At the HSE06 on r2SCAN geometries level, an isolated Cu atom dissolved in a-SiOₓ of composition x = 1.5 (charge q = +1, average of all cells) (remark: not checked against measurements; the glass is a bond-switching model) shows an activation barrier for moving 10 Å from the ground-state site of 0.70 eV.
According to HSE06 on r2SCAN geometries, an additional ruthenium atom in the amorphous Si₃N₄ matrix (charge q = 0, average of all cells) (remark: not checked against measurements; a learned potential made the glass; the guest binds to a flaw of the glass in some cells) has an activation barrier for moving 10 Å from the ground-state site of 3.87 eV.
According to r2SCAN meta-GGA, an extra Na atom in amorphous Y2Si2O7 (charge +1, mean over cells) (remark: not checked against measurements; a learned potential made the glass; a lower path may be missing) has an activation barrier for moving 10 Å from the ground-state site of 2.66 eV.
According to PBEsol on r2SCAN geometries, an interstitial K atom in amorphous hydrogenated silicon nitride, a-SiN:H, containing 20 at.% H (charge q = +1, average of all cells) (remark: not checked against measurements; the glass is a bond-switching model; the guest binds to a flaw of the glass in some cells) has an activation barrier for moving 10 Å from the ground-state site of 1.86 eV.
According to PBEsol on r2SCAN geometries, an extra Co atom in organosilicate glass (SiCOH) with one methyl group to each Si (charge q = +1, average of all cells) (remark: not checked against measurements; the glass is a bond-switching model; a saddle is unconfirmed) has an activation barrier for moving 10 Å from the ground-state site of 0.78 eV.
According to PBEsol on r2SCAN geometries, a single Mo impurity atom in fluorosilicate glass (FSG) (SiOF) with 7% F (charge q = 0, average of all cells) (remark: not checked against measurements; the glass is a bond-switching model; a saddle is unconfirmed) has an activation barrier for moving 10 Å from the ground-state site of 2.29 eV.
According to PBEsol on r2SCAN geometries, an additional cobalt atom in the amorphous TiO₂ matrix (charge q = +2, average of all cells) (remark: not checked against measurements; a learned potential made the glass; a saddle is unconfirmed) has an activation barrier for moving 10 Å from the ground-state site of 1.64 eV.
At the DD-PBE0 on r2SCAN geometries level, an extra Cu atom in amorphous TiO2 (charge +2, mean over cells) (remark: not checked against measurements; a learned potential made the glass; a lower path may be missing) shows an activation barrier for moving 10 Å from the ground-state site of 1.89 eV.
At the r2SCAN+rVV10 on r2SCAN geometries level, a single Al atom inserted into an amorphous SiCN:H network with 39 at.% H (charge q = +1, average of all cells) (remark: not checked against measurements; the glass is a bond-switching model; a lower path may be missing) shows an activation barrier for moving 10 Å from the ground-state site of 3.40 eV.
At the HSE06 on r2SCAN geometries level, an interstitial Cu in phosphosilicate glass, one P to every eight Si (charge q = 0, average of all cells) (remark: not checked against measurements; the glass is a bond-switching model) shows an activation barrier for moving 10 Å from the ground-state site of 1.14 eV.
At the r2SCAN+rVV10 on r2SCAN geometries level, an additional iridium atom in the amorphous Al₂O₃ matrix (charge q = +1, average of all cells) (remark: not checked against measurements; a learned potential made the glass; a lower path may be missing; a saddle is unconfirmed) shows an activation barrier for moving 10 Å from the ground-state site of 3.36 eV.
According to r2SCAN+rVV10 on r2SCAN geometries, an extra Al atom in ordinary-density amorphous SiO₂ built by bond switching (charge q = +1, average of all cells) (remark: not checked against measurements; the glass is a bond-switching model; a lower path may be missing) has an activation barrier for moving 10 Å from the ground-state site of 1.99 eV.